Computed values

According to r2SCAN+rVV10, Fd-3m NdMg2(110) on Fd-3m La2Zr2O7(110) has a shortest nearest-neighbour distance across the interface of 1.98 Å and an interface dipole of 1.34 eV. According to r2SCAN+rVV10, Ti2AlC (0001) on MgGeP2 (110) has a shortest nearest-neighbour distance across the interface of 2.42 Å and an interface dipole of 0.49 eV. According to r2SCAN+rVV10, ThP (100) on rhombohedral GeTe (11-20) has a shortest nearest-neighbour distance across the interface of 2.44 Å and an interface dipole of -1.46 eV. At the r2SCAN+rVV10 level, InN (11-20) on ZnGa2O4 (100) shows a shortest nearest-neighbour distance across the interface of 1.90 Å and an interface dipole of -1.54 eV.